Simulation summary

| Formula | System | Functional | Remark | Adsorption energy for molecular (undissociated) adsorption, negative if favourable [eV] |
|---|---|---|---|---|
| a-HfO₂ (6.7 OH/nm²) | (cyclopentadienyl)trimethoxohafnium adsorbed on a full inhibitor layer of aniline (bound by aniline + OH* → C6H6N* + H2O; 4.2 per nm²), supercell area of 1.19 nm² | HSE06-D3(BJ)//r2SCAN+rVV10 | not checked against measurements; one patch of a glass that a learned potential made | -0.74 |
| bare (110) face of tungsten | HfCl4 adsorbed on a full inhibitor layer of FC6H4NH2 (bound by FC6H4NH2 → C6H5NF* + ½ H2; 2.7 per nm²), supercell area of 1.48 nm² | r2SCAN+rVV10 | not checked against measurements | -0.68 |